DFT results

Task: estimate the GGA-PBE result for tetragonal BaTiO3 (P4mm) (-1.5% uniaxial strain along [001]).
Answer: mean transverse strain 0.323 %

Q: What does r2SCAN+rVV10 give for Mo2Pt4NiSi5 (Pm) (+2% uniaxial strain along [001])?
A: The density of states within about 0.4 eV of the Fermi level is 0.422 states/eV per atom.